Computed values

Calculations on Co$_{6}$NiY$_{12}$ [Im$\bar{3}$] with r²SCAN yield a first-neighbor distance r(Co–Co) of 2.16 Å, a NN Y–Co separation of 2.72 Å and a NN Y–Ni separation of 3.41 Å.
With r²SCAN, we obtain for PtSi [I4/mcm] a NN Pt–Si separation of 2.42 Å.
Calculations on O$_{15}$P$_{5}$W [P2$_{1}$/m] with r2SCAN+U+rVV10 yield a NN P–O separation of 1.44 Å and a NN W–O separation of 1.86 Å.
Calculations on PaRbTe$_{4}$Tl$_{2}$ [P2/m] with r2SCAN+rVV10 yield a NN Pa–Te separation of 2.92 Å, a NN Tl–Te separation of 3.29 Å and a NN Rb–Te separation of 3.49 Å.
With r²SCAN, we obtain for AlAu$_{3}$Ti [Pm$\bar{3}$m] a NN Au–Al separation of 2.69 Å, a NN Ti–Au separation of 2.81 Å and a first-neighbor distance r(Au–Au) of 2.93 Å.
Calculations on Ba4Pd2Pt [I-42d] with r²SCAN yield a NN Ba–Pt separation of 3.15 Å and a NN Ba–Pd separation of 3.16 Å.
Calculations on Ti2ZnAl [P4/mmm] with r²SCAN yield a NN Ti–Zn separation of 2.78 Å and a first-neighbor distance r(Al–Al) of 2.80 Å.
Calculations on bismuth(III) azide [P$\bar{1}$] with r2SCAN+rVV10 yield a first-neighbor distance r(N–N) of 1.14 Å and a NN Bi–N separation of 2.36 Å.
Calculations on Cl$_{3}$Cs$_{6}$F$_{2}$H [C2/m] with r2SCAN+rVV10 yield a NN Cs–F separation of 3.04 Å, a NN Cs–H separation of 3.13 Å and a NN Cs–Cl separation of 3.36 Å.
With r2SCAN+rVV10, we obtain for CrS$_{8}$Tl$_{3}$U$_{3}$ [R$\bar{3}$m] a NN Cr–S separation of 2.54 Å, a NN U–S separation of 2.74 Å and a NN Tl–S separation of 3.17 Å.
With r²SCAN, we obtain for AlFe$_{2}$La [R3m] a first-neighbor distance r(Fe–Fe) of 2.43 Å, a NN Fe–Al separation of 2.51 Å and a NN La–Al separation of 3.09 Å.
Calculations on YScCmSbO$_{7}$ [Imma] with r²SCAN yield a NN Sb–O separation of 1.97 Å, a NN Sc–O separation of 2.09 Å, a NN Y–O separation of 2.19 Å and a Cm–O nearest-neighbor distance of 2.34 Å.
Calculations on Ni$_{12}$ScSn$_{3}$ [P4/mmm] with r²SCAN yield a first-neighbor distance r(Ni–Ni) of 2.59 Å, a NN Ni–Sn separation of 2.60 Å and a NN Sc–Ni separation of 2.60 Å.
Calculations on MgIn2Te4 [P-42m] with r2SCAN+rVV10 yield a NN Mg–Te separation of 2.79 Å and a NN In–Te separation of 2.81 Å.
With r²SCAN, we obtain for In$_{4}$Mg$_{7}$ [P$\bar{6}$m2] a NN Mg–In separation of 2.88 Å.
With r2SCAN+rVV10, we obtain for S$_{10}$Ta$_{4}$Ti [R3m] a NN Ti–S separation of 2.43 Å and a NN Ta–S separation of 2.47 Å.
Calculations on cubic Laves phase Al$_{2}$Eu with r²SCAN yield a first-neighbor distance r(Al–Al) of 2.84 Å and a NN Eu–Al separation of 3.33 Å.
With r²SCAN, we obtain for ordered YCu$_{2}$Ga$_{1.5}$Al$_{0.5}$ [P$\bar{4}$m2] a NN Cu–Ga separation of 2.37 Å, a NN Cu–Al separation of 2.46 Å and a NN Y–Ga separation of 3.11 Å.
With r²SCAN, we obtain for Ni$_{4}$Pt$_{3}$Ru [C2/m] a NN Ni–Pt separation of 2.58 Å and a NN Ni–Ru separation of 2.60 Å.
With r²SCAN, we obtain for Cs$_{2}$F$_{3}$Rb [Immm] a NN Rb–F separation of 2.84 Å and a NN Cs–F separation of 2.95 Å.
Calculations on CeFeO$_{6}$Pb$_{2}$ [R3] with r2SCAN+U yield a NN Fe–O separation of 2.00 Å, a NN Ce–O separation of 2.23 Å and a NN Pb–O separation of 2.37 Å.
Calculations on MoO$_{8}$P$_{2}$ [P2$_{1}$/c] with r²SCAN yield a NN P–O separation of 1.45 Å and a NN Mo–O separation of 1.65 Å.
With r²SCAN, we obtain for MgZr3Tc2 [P4/mmm] a NN Zr–Tc separation of 2.77 Å and a NN Mg–Zr separation of 3.16 Å.
With r²SCAN, we obtain for La$_{2}$Si$_{2}$Sr [P4/mbm] a first-neighbor distance r(Si–Si) of 2.41 Å, a NN La–Si separation of 3.26 Å and a NN Sr–Si separation of 3.26 Å.